DFT results

Formula, Symmetry, System, Method, Remark, Substitutional energy [eV]
CdZn3S3Te, "P3m1, #156", "aluminum at the cadmium position (next to 1 S and 3 Te), on 1 of 6 sublattice sites", PBEsol, -, 0.25
MgPb4Se5, C2/m, "Ga substituting for Pb (site 1 of 2), 1 in 12", rev-vdW-DF2, doubtful: it includes the strain energy of another functional's geometry, 0.81
cubic BaZrO3, Pm-3m, "Cr substituting for Zr, 1 in 8", PBEsol, -, 5.39
alpha-vanadia, -, "tellurium at the vanadium position, on 1 of 8 sublattice sites", HSE06, doubtful: it relaxed to a cell whose proportions differ from the given one's by over 8%, 6.66
Hf2TlC MAX phase, -, "silver at the thallium position, on 1 of 8 sublattice sites", PET-MAD-S 1.6 (machine-learned potential), -, 0.70
RhTe6I3, "R-3c, #167", "ruthenium at the rhodium position, on 1 of 4 sublattice sites", HSE06, doubtful: it includes the strain energy of another functional's geometry, 1.45
CsRbTl2I4, P2/m, "Pb substituting for Tl (site 1 of 2), 1 in 8", PBEsol, -, 1.49
Hf2GaAs3, "P-4m2, #115", "mercury at the gallium position, on 1 of 8 sublattice sites", SevenNet-l3i5 (machine-learned potential), -, 1.27
Sn3PtS6Te2, "Cm, #8", "indium at the tin position (next to 4 S and 2 Te), on 1 of 12 sublattice sites", PBEsol, -, 0.05
Sn2OF5, "C2/m, #12", "selenium at the oxygen position, on 1 of 4 sublattice sites", LDA, doubtful: it includes the strain energy of another functional's geometry, 3.77
A15 niobium-germanium, "Pm-3n, #223", "manganese at the niobium position, on 1 of 24 sublattice sites", PET-OMat-S (machine-learned potential), -, 0.53
Ba2Al3, P-1, "Sn substituting for Al (site 1 of 2), 1 in 18", HSE06, -, -0.58
Cs4AuHCl2, "P2/m, #10", "sulfur at the chlorine position (site 1 of 2), on 1 of 8 sublattice sites", r2SCAN, -, 3.27
φ-AgIn2, I4/mcm, "Hf substituting for Ag, 1 in 8", LDA, doubtful: it includes the strain energy of another functional's geometry, 0.34
VRuRhZn, "F-43m, #216", "molybdenum at the vanadium position, on 1 of 8 sublattice sites", PBEsol, -, 1.17
HgZnSTe, "P2, #3", "arsenic at the tellurium position (next to 1 Hg and 3 Zn), on 1 of 6 sublattice sites", rVV10, -, 0.94
Sn3Te, P4/mmm, "I substituting for Te, 1 in 8", SCAN+rVV10, doubtful: it includes the strain energy of another functional's geometry, 0.14
CaCu2O3, Pmmn, "Pd substituting for Cu, 1 in 16", r2SCAN, -, 0.53
rhombohedral barium bismuthate, -, "gallium at the bismuth position (site 1 of 2), on 1 of 6 sublattice sites", LDA, doubtful: it includes the strain energy of another functional's geometry, -1.46
Be2HgZnTe4, "P3m1, #156", "antimony at the tellurium position (next to 1 Be and 3 Zn), on 1 of 16 sublattice sites", SevenNet-0 (machine-learned potential), -, 0.90
delafossite silver aluminum oxide, "R-3m, #166", "cadmium at the silver position, on 1 of 7 sublattice sites", r2SCAN+SOC, doubtful: it includes the strain energy of another functional's geometry, 0.34
RhPd7, "Fm-3m, #225", "manganese at the rhodium position, on 1 of 4 sublattice sites", HSE06, doubtful, -4.53
Sc2AuAg3, P4mm, "In substituting for Ag (next to 5 Ag and 5 Sc), 1 in 12", r2SCAN, -, -0.19
InAl2NAs2, "Cm, #8", "silicon at the nitrogen position, on 1 of 6 sublattice sites", r2SCAN+rVV10, -, 2.31
ZrTe, P-6m2, "I substituting for Te, 1 in 18", PBEsol, -, 1.07
Sc2Zr3Zn2, "R3m, #160", "magnesium at the zinc position (next to 4 Sc, 3 Zn and 4 Zr), on 1 of 8 sublattice sites", r2SCAN+D3(BJ)-ATM, -, 0.77
Y6ZnTe3S2, C2/m, "P substituting for Te (site 1 of 2), 1 in 9", r2SCAN, -, -0.29
UNiSn, "F-43m, #216", "copper at the nickel position, on 1 of 8 sublattice sites", PBEsol, -, 0.83
ZrAgZn2, Fm-3m, "Mg substituting for Zn, 1 in 16", r2SCAN, -, 0.45
Cd2ZnWO6, "P2_1/c, #14", "indium at the zinc position, on 1 of 4 sublattice sites", r2SCAN, -, 0.72
SnGe2SiSe8, "P2, #3", "aluminum at the germanium position (site 2 of 2), on 1 of 8 sublattice sites", PBEsol, -, -0.52
TiMoCN, "P6_3mc, #186", "phosphorus at the nitrogen position, on 1 of 8 sublattice sites", MACE-MPA-0 (machine-learned potential), -, 1.87